Calculated properties

Task: estimate the r2SCAN meta-GGA result for an O atom (bonded to 4 Zn; 2.77 Å from the defect) at an O vacancy holding one H (charge +1; as H on metal; the missing O was bonded to 1 Ga and 3 Zn; nearest metals Ga at 1.7 Å, Zn at 2.2 Å, Zn at 2.3 Å, Zn at 2.6 Å and Zn at 3.4 Å) in amorphous GaZnO_x (Ga/Zn = 1/2) (remark: not checked against measurements; a learned potential made the glass; without the cell's charged background, about 0.2 eV higher per unit of positive charge; with the core hole its sign may differ).
Answer: O 1s XPS binding energy shift (initial-state approximation) referenced to the mean of all O sites in the defect-free film -0.12 eV and ΔE_B(O 1s, initial state) with respect to the same site in the defect-free cell 0.31 eV

Task: estimate the r2SCAN meta-GGA result for an O atom (bonded to 1 In and 2 Ga; 3.40 Å from the defect) at an O vacancy (charge +2; the missing O was bonded to 2 Ga and 1 Zn; nearest metals Ga at 1.6 Å, Ga at 2.4 Å, Zn at 2.7 Å, Ga at 3.0 Å and Ga at 3.5 Å) in a-InGaZnO (In:Ga:Zn = 1:4:1) (remark: not checked against measurements; a learned potential made the glass; includes a lasting rearrangement of the glass; without the cell's charged background, about 0.2 eV higher per unit of positive charge; with the core hole its sign may differ).
Answer: O 1s XPS binding energy shift (initial-state approximation) referenced to the mean of all O sites in the defect-free film 0.42 eV and ΔE_B(O 1s, initial state) with respect to the same site in the defect-free cell 0.11 eV

Q: What does r2SCAN meta-GGA give for an O atom (bonded to 1 Ga and 3 Zn; 2.86 Å from the defect) at interstitial H (charge +1; as a hydroxyl; nearest metals Ga at 2.5 Å, Zn at 2.6 Å, Zn at 2.9 Å, Zn at 2.9 Å and Zn at 3.0 Å) in amorphous GaZnO_x (Ga/Zn = 1/5) (remark: not checked against measurements; a learned potential made the glass; without the cell's charged background, about 0.2 eV higher per unit of positive charge; with the core hole its sign may differ)?
A: The O 1s XPS binding energy shift (initial-state approximation) referenced to the mean of all O sites in the defect-free film is 0.19 eV and the ΔE_B(O 1s, initial state) with respect to the same site in the defect-free cell is 0.13 eV.

Q: What does r2SCAN meta-GGA give for an O atom (bonded to 4 In; to 3 In without the defect; 2.87 Å from the defect) at an O vacancy holding one H (charge -1; as H on metal; the missing O was bonded to 4 In; nearest metals In at 1.9 Å, In at 2.2 Å, In at 2.4 Å, In at 2.4 Å and In at 3.4 Å) in In2O3 in the amorphous state (remark: not checked against measurements; a learned potential made the glass; it may ionize in a larger cell; metals trap two of the electrons, and in HSE06 such forms are almost never as stable as charge +1; includes a lasting rearrangement of the glass; without the cell's charged background, about 0.2 eV higher per unit of positive charge; with the core hole its sign may differ)?
A: The O 1s XPS binding energy shift (initial-state approximation) referenced to the mean of all O sites in the defect-free film is -0.39 eV and the ΔE_B(O 1s, initial state) with respect to the same site in the defect-free cell is 0.21 eV.